Calculated properties

With hybrid DFT (HSE06), we obtain for a Sn2Au3Pd2(001) slab [C2/m] (7.7 Å film) a WF of 4.52 eV. With WC, we obtain for neutral Zn on the Mg site (Zn_{Mg}) (site 2 of 3) in ordered Mg0.75Zn0.25O [C2/m] (32-atom cell, from the pure elements) (remark: doubtful: it includes the strain energy of another functional's geometry) an E_form of 2.46 eV. With DFT-LDA, we obtain for substitutional Mn on the Co site (Mn_{Co}) (site 2 of 2) in NiPt5Co4 [P4/mmm] (25% Mn) a near-Fermi-level density of states (DOS, window half-width ≈ 0.4 eV) of 1.365 states/eV per atom, an electron spin polarization in an energy window around EF of -33.00 %, a cell spin magnetic moment of 11.51 Bohr magnetons and a largest atomic spin magnetic moment of 3.339 Bohr magnetons. With DFT (PBEsol), we obtain for A15 RhNb3 a bulk modulus B0 of 220 GPa. With hybrid DFT (HSE06), we obtain for Rh2BaP2 [I4/mmm] a near-Fermi-level density of states (DOS, window half-width ≈ 0.4 eV) of 0.485 states/eV per atom. With DFT (PBEsol), we obtain for a Zn3AuPt2(110) slab [P4/mmm] (8.0 Å film) a WF of 4.87 eV. Calculations on a Bi2SnGa2(101) slab [I4/mmm] (3.7 Å film) with DFT (PBEsol) (remark: doubtful) yield a near-Fermi-level density of states (DOS, window half-width ≈ 0.2 eV) of 0.638 states/eV per atom. With r²SCAN+D3(BJ)-ATM, we obtain for a neutral missing Se atom (v_{Se}) (next to 3 In) in a sheet of InSe2 (24-atom cell) a cell spin magnetic moment of 2 Bohr magnetons and a largest atomic spin magnetic moment of 0.316 Bohr magnetons. With OFR2, we obtain for Sr4Ti2MoRuO12 [I4/mmm] (remark: doubtful: it includes the strain energy of another functional's geometry) a heat of formation of -2.82 eV/atom. With DFT-LDA, we obtain for a neutral W-on-Te antisite (site 2 of 2) in NbW3Se6Te2 [P3m1] (36-atom cell, from the pure elements) (remark: doubtful: it includes the strain energy of another functional's geometry) an E_form of 4.21 eV. Calculations on a SnPb2S3(010) slab [Pmmn] (6.2 Å film) with hybrid DFT (HSE06) yield an ionization energy of 4.28 eV. With SevenNet-0 (machine-learned potential), we obtain for CuLi5O4 [P-1] a heat of formation of -1.53 eV/atom. With DFT (PBEsol), we obtain for substitutional Cd on the In site (Cd_{In}) in indium(I) selenide [P-3m1] (1 in 18) a substitution energy E_sub of -0.02 eV. Calculations on a Sn2RhCa(001) slab [Cmcm] (3.7 Å film) with DFT-LDA (remark: doubtful: it includes the strain energy of another functional's geometry) yield a surface formation energy of 1.33 J/m^2. With PBEsol+SOC, we obtain for a neutral Ba self-interstitial (Ba_{i}) in OsPbBaO6 [P312] (27-atom cell) (remark: doubtful: the moment doesn't fit the electron count, so bands are partly filled on this k-mesh) a cell spin magnetic moment of 1.523 Bohr magnetons, a largest atomic spin magnetic moment of 0.318 Bohr magnetons and a largest magnitude of the atomic orbital moment μL of 0.077 Bohr magnetons. With hybrid DFT (HSE06), we obtain for a neutral N vacancy (site 2 of 6) in YSc4AlN6 [Pmm2] (48-atom cell, from the pure elements) (remark: doubtful: it includes the strain energy of another functional's geometry) an E_form of 2.85 eV.